Simulation summary

[r2SCAN] a-Al–Hf–O–N (23 at.% Al, 18.1 at.% Hf, 35.3 at.% O and 23.6 at.% N) (remark: a learned potential made the glass): static dielectric constant = 15.2